DFT results

| Formula | Symmetry | Theory | Remark | top zone-centre optical mode [cm-1] |
|---|---|---|---|---|
| CoPt2Cu5 | I4/mmm, tetragonal | EAM (force field) | without LO-TO splitting | 283 |